First-principles data

[DFT-PBE] C15 Laves phase BaPd2 (space group Fd-3m): ρ = 8.82 g/cm3, formation energy ΔEcp relative to the most competing phases = -152 meV/atom, crystal binding energy relative to isolated atoms = 3.71 eV/atom, DOS(EF) = 0.24 per eV per atom
[r2SCAN with independent particles and G0W0's gap, where absorption reaches 1 per μm] magnesium disulfate (MgS2O7) (space group P21), gap: G0W0, wavelength: 589, thickness: 500 (remark: 0.82 eV above the gap): photon energy at α = 1 × 10⁴ cm⁻¹ = 10.92 eV